Simulation summary

gas-phase dissociation SnCl3(NHMe)⁻ → SnCl3 + NHMe⁻ by ωB97M-V//ωB97X-D3(BJ) (remark: not checked against measurements) -> energy of dissociation at 0 K 4.36 eV
the gas-phase dissociation SiEt(OMe)2⁻ → Si(OMe)2 + C2H5⁻ by ωB97M-V//ωB97X-D3(BJ) (remark: not checked against measurements) -> energy of dissociation at 0 K 2.89 eV
reaction InH$_2$(OH$_2$)⁺(g) → InH$_2$(g) + H$_2$O⁺(g) by ωB97M-V//ωB97X-D3(BJ) (remark: not checked against measurements) -> energy of dissociation at 0 K 7.08 eV
the gas-phase dissociation SiH3(NC4H8)⁺ → SiH3⁺ + NC4H8, ligand: pyrrolidino by ωB97M-V//ωB97X-D3(BJ) (remark: not checked against measurements) -> energy of dissociation at 0 K 4.02 eV
gas-phase dissociation SnH2Me2⁺ → SnHMe2⁺ + H by ωB97M-V//ωB97X-D3(BJ) (remark: not checked against measurements) -> energy of dissociation at 0 K 0.74 eV
the gas-phase dissociation InH3(PH3)⁺ (in loosely held pieces) → InH3⁺ (as loosely held pieces) + PH3 by ωB97M-V//ωB97X-D3(BJ) (remark: not checked against measurements) -> energy of dissociation at 0 K 2.56 eV
the gas-phase dissociation CuCp(N2)⁻ → CuCp⁻ + N2 by ωB97M-V//ωB97X-D3(BJ) (remark: not checked against measurements; a structure keeps a stray imaginary mode; the ion is at best metastable) -> energy of dissociation at 0 K 0.08 eV
gas-phase dissociation SiCpH2⁻ (rearranged) → SiCpH⁻ (rearranged) + H by ωB97M-V//ωB97X-D3(BJ) (remark: not checked against measurements) -> energy of dissociation at 0 K 3.31 eV